First-principles data

| Compound | Symmetry | Case | Method | Remark | Result |
|---|---|---|---|---|---|
| Pt8PdNi7 | Fmmm | short dopant–dopant distance | PBEsol | - | density of states within about 0.4 eV of the Fermi level 1.494 states/eV per atom; spin polarisation near the Fermi level -32.62 %; net spin moment of the cell 15.05 μB; largest spin moment on one atom 0.753 μB; interaction energy of the pair (negative for attraction) -0.099 eV |
| W3NbS6Se2 | Imm2 | - | r2SCAN+D3(BJ) | doubtful | density of states within about 0.4 eV of the Fermi level 0.253 states/eV per atom |